Computed values

Q: What does r²SCAN give for Al2TaLi in P4/mmm?
A: The cohesive energy E_c is 4.33 eV per atom and the density of states at the Fermi level is 0.234 per eV per atom.

Q: What does r²SCAN give for In8Ge7O24(CO4) in Cm (no spin)?
A: The cohesive energy E_c is 4.76 eV per atom.

Task: estimate the r²SCAN result for InHfSc3SrCON in Cmcm.
Answer: cohesive energy E_c 5.75 eV per atom and density of states at the Fermi level 0.401 per eV per atom

Q: What does r²SCAN give for Ti2LiCO2 in P63/mmc?
A: The cohesive energy E_c is 6.17 eV per atom and the density of states at the Fermi level is 0.375 per eV per atom.

Task: estimate the r²SCAN+rVV10 result for Sn3Pb7Au3Pt7Zr6Sc3Th in R3m.
Answer: cohesive energy E_c 5.59 eV per atom

Task: estimate the r²SCAN result for AlCu14Sc in Pmm2.
Answer: cohesive energy E_c 3.96 eV per atom and density of states at the Fermi level 0.296 per eV per atom

Q: What does r²SCAN give for Au2Zr3C2 in R-3m?
A: The cohesive energy E_c is 6.40 eV per atom and the density of states at the Fermi level is 0.295 per eV per atom.

Task: estimate the r²SCAN result for CaZn3Al2 in P6/mmm.
Answer: cohesive energy E_c 2.50 eV per atom and density of states at the Fermi level 0.346 per eV per atom

Q: What does r²SCAN give for Zn13Mg10Cu2Te24 in Pm?
A: The cohesive energy E_c is 2.72 eV per atom.

Task: estimate the r²SCAN+rVV10 result for Zr4In2C3 in P-3m1.
Answer: cohesive energy E_c 6.60 eV per atom and density of states at the Fermi level 0.454 per eV per atom